Formula  Symmetry  System  Theory  Remark  Charge-state -1 relaxation volume, Fermi level pinned to the valence band edge [Å³]  Relaxation volume (charge state -1, electron reservoir at the CBM) [Å³]  Change in formation energy per unit tensile biaxial strain in the (001) plane for charge state -1 with the Fermi level at the valence band maximum [meV/%]  Strain derivative of the defect formation energy for uniaxial stress along [110] (tensile strain positive), charge state -1, EF at the VBM, minimum over defect orientations [meV/%]  Formation energy change per unit tensile strain under [110] uniaxial stress, highest value over orientations, q = -1, EF at the valence band maximum [meV/%]
zinc-blende GaAs  F-43m  N on As's site next to a vacancy of Ga, in its lowest form at each charge  HSE06  the spin is unsure  -30.5  -49.4  158  25  130